At the SevenNet-0 (machine-learned potential) level, tetragonal ordered Mg$_{0.625}$Cd$_{0.375}$S in P$\bar{4}$, no. 81 (-0.5% uniaxial strain along [100]) shows a volume per atom of 24 Å³/atom.